compound & space group & system & method & remark & result \\
\hline
amorphous In-Ga-Zn oxide (In:Ga:Zn = 2:1:1) & - & O atom (neighbours In at 2.17 Å (which has 6 O), In at 2.18 Å (5 O), In at 2.19 Å (5 O), In at 2.24 Å (6 O)), defect-free, quenched sample 3, 1 eV broadening, energy scale calibrated to ZnO's measured peak & r²SCAN with a full core hole & such values missed their lab check; a learned potential made the glass & peak energy of the O K-edge absorption (5th of 5 peaks) 545.2 eV \\
SiBr2I2 on Si-terminated h-MoSi2(10-11) & - & - & rev-vdW-DF2 & - & Br-Si bond length within the adsorbate 2.22 Å; longest Si-I bond length within the adsorbate 2.47 Å \\
gaseous IrS⁺ & - & quintet, cation of: iridium monosulfide & r²SCAN-D4//ωB97X-D3(BJ) & the triplet is spin-contaminated, so the true gap may differ much & electronic energy of the triplet relative to the quintet 0.42 eV \\
Na single atom on pristine 1H-phase MoTe2 monolayer, free-standing & - & adsorption site, 63-atom periodic sheet & r²SCAN+rVV10 & the spin state depends on the k-mesh & highest filled level relative to the vacuum (on the atom's side) -3.31 eV; lowest empty level relative to the vacuum (on the atom's side) -3.16 eV \\
cubic Cu & Fm-3m & Zr substituting for Cu at the unstable stacking fault for 1/6[11-2] slip on (111) & r²SCAN & not checked against measurements & segregation energy (on the site nearest the fault plane, negative if bound) -0.137 eV; change in the fault energy per 1% of sites (estimated for a dilute random solution) -7.4 mJ/m² \\
ZnO (P63mc) with Sc on 6.25% of the Zn sites (2.6×10²¹ cm⁻³) & - & periodic array of neutral dopants, at the undoped r2SCAN lattice, no spin-orbit coupling & r²SCAN & not checked against measurements & Fermi level above the conduction band edge (undoped host with as many electrons in rigid bands) 1.769 eV; density of states at the Fermi level (undoped host with as many electrons in rigid bands) 3.3e+21 per eV per cm³ \\
gaseous Zn(OH)(iPr-amd) & - & name: (N,N'-diisopropylacetamidinato)(hydroxo)zinc & PBE0-D3(BJ)//ωB97X-D3(BJ) & not checked against measurements; the ion is at best metastable & anion vertical detachment energy 0.90 eV \\
the reaction MoO(Cp)* → MoO* + (Cp)* on Mo(111) & - & - & RPBE//rev-vdW-DF2 & - & activation barrier from the adsorbed reactant 0.51 eV \\